Calculated properties

Br3CdCl3RbSb [P1], -0.8% strain applied along the [100] axis by PET-OMat-S+D3(BJ) (machine-learned potential) -> volume 33.2 Å³ per atom
Ta7Pt [I4/mmm], -1% uniaxial strain along [100] by BLYP -> volume 18.3 Å³ per atom
rutile germanium(IV) oxide [P42/mnm], +1% strain applied along the [110] axis by B3LYP -> theoretical energy band gap 3.90 eV [experimental value: unstrained GeO2 (rutile, P42/mnm): band gap = 4.6 eV]
TiCuZnAl [F-43m] by HSE -> theoretical energy band gap 0.00 eV
Al4AsIn2P3Sb2 [C2] by r²SCAN+D4 -> volume 25.0 Å³ per atom
MgNiPt2 [Cmmm], shear strain of +6.75% between the [010] and [100] directions by PBEsol+DMFT -> theoretical energy band gap 0.00 eV
Sc2Se3 [Immm], +1% uniaxial strain along [010] by PET-OMat-S (machine-learned potential) (remark: without LO-TO splitting) -> ω_max(Γ) 268 1/cm
Sc4Nb4Sn3Ge [I4mm] by r²SCAN -> theoretical density 6.467 g/cm³, average distance from each atom to its closest neighbor 2.869 angstrom, cell length a 5.726 angstrom, c 15.35 angstrom, mean Ge–neighbor distance (9 nearest neighbors) 2.874 angstrom, mean Sn–neighbor distance (9 nearest neighbors) 2.927 angstrom
Al2PbBr6 [R3] by rVV10 -> volume 33.2 Å³ per atom
yttrium hypocarbide [P63/mmc] by WC (remark: doubtful: it includes the strain energy of another functional's geometry) -> ΔE relative to R-3m 35.89 meV/atom
lanthanum lutetium oxide [P-6m2] by GGA-PBEsol -> electron effective mass m* 0.50 m_e
Cd6S2SeTe3 [P1] by r²SCAN -> lowest optical phonon frequency at Γ (imaginary shown as negative) 32.82 1/cm